DFT results

According to r2SCAN+rVV10, the reaction SiMe3(OMe) → SiMe3* + OMe* (with further changes of bonds; SiMe3(OMe) = methoxytrimethylsilane) on amorphous HfO₂ film surface with an areal OH density of 6.7/nm² (1.19 nm² periodic slab model) (remark: not checked against measurements; one patch of a glass that a learned potential made; other bonds change too) has a reaction energy (from the separated reactants to the adsorbed products) of -1.51 eV.

At the rev-vdW-DF2//r2SCAN+rVV10 level, the reaction O-H* + Zr(NMe2)4 → O-Zr(NMe2)3* + HNMe2 (Zr(NMe2)4 = tetrakis(dimethylamido)zirconium) at a full inhibitor layer of acetic acid (bound by AcOH + OH* → C2H3O2* + H2O; 3.4 per nm²), less one molecule per cell, on amorphous SiO₂ film surface with an areal OH density of 4.1/nm² (1.45 nm² periodic slab model) (remark: not checked against measurements; one patch of a glass that a learned potential made; the slab has a lower form) shows a reaction energy (from the separated reactants to the adsorbed products) of -2.14 eV and a reaction energy (from the separated reactants to the separated products) of -1.35 eV.

At the ωB97M-V//r2SCAN+rVV10 level, the reaction Ru(tmm)(CO)3 → Ru(tmm)(CO)2* + CO (Ru(tmm)(CO)3 = tricarbonyl(trimethylenemethane)ruthenium) at a full inhibitor layer of acetic acid (bound by AcOH + OH* → C2H3O2* + H2O; 3.9 per nm²) on amorphous Ta2O5 with 4.7 OH per nm² (1.27 nm² cell) (remark: not checked against measurements; one patch of a glass that a learned potential made; the reference layer relaxed to a lower form; the slab has a lower form) shows a reaction energy (from the separated reactants to the adsorbed products) of 0.07 eV.

At the r2SCAN+rVV10 level, the etch step *Re + *Br → ReBr(g) (the Re is an adatom, and takes Br from the terrace) on Re(0001) with 1.0 Br/nm² on the terrace (in-plane supercell area: 1.05 nm2) (remark: not checked against measurements; the open-shell product is less sure) shows a reaction energy (to the separated products) of 6.73 eV, a desorption energy of the gaseous product of 6.35 eV and a desorption energy of the gaseous product (from its lowest adsorbed form found) of 6.78 eV.

At the HSE06-D3(BJ)//r2SCAN+rVV10 with a ωB97M-V cluster correction level, the reaction SiH2* → Si* + H2(g) (elimination from an adsorbed fragment; the group's H leaves with one of its own H atoms) bridging the two atoms of one dimer (Ge and Ge) on 2×1-reconstructed Ge(001), otherwise H-terminated (2.56 nm² simulation cell) (remark: not checked against measurements) shows a reaction energy (to the separated products) of 1.46 eV, a reaction energy (to the adsorbed products, before desorption) of 1.42 eV and a desorption energy of the gaseous product of 0.04 eV.

At the rev-vdW-DF2//r2SCAN+rVV10 level, the reaction [C2H5O]* + Ru(PhEt)(Et-chd) → [C2H5O]Ru(PhEt)* + Et-chd (Ru(PhEt)(Et-chd) = (1-ethyl-1,4-cyclohexadiene)(ethylbenzene)ruthenium) at a full inhibitor layer of ethanol (bound by EtOH → C2H5O* + ½ H2; 5.7 per nm²) on bare Ru(0001) surface (1.57 nm² periodic slab model) (remark: not checked against measurements) shows a reaction energy (from the separated reactants to the separated products) of 2.83 eV.

At the HSE06-D3(BJ)//r2SCAN+rVV10 with a ωB97M-V cluster correction level, the reaction CH3* + H* → CH4(g) (recombinative desorption) at two bonded surface atoms (Si-CH3 and Ge-H) on H/Si(110) surface, H-covered everywhere but the reaction site (1.25 nm² simulation cell) (remark: not checked against measurements) shows a reaction energy (to the separated products) of 1.61 eV, a reaction energy (to the adsorbed products, before desorption) of 1.42 eV and a desorption energy of the gaseous product of 0.20 eV.

According to optB88-vdW//rev-vdW-DF2, the reaction CH3CH(CH3)NCHCNC(CH2)CH3* → CH3CH(CH3)NCHCNC(CH2)CH2* + H* on Ni(111) (remark: not checked against measurements) has a reaction energy (each species adsorbed separately) of -0.12 eV.